Computed values

Q: What does r²SCAN give for helium trapped by the scandium vacancy in Al3Sc [Pm-3m] (He coordinated by 12 Al)?
A: The d_min(He-Al) is 2.84 Å and the off-center displacement of He from the vacancy at the nearest ideal Sc site is 0.00 Å.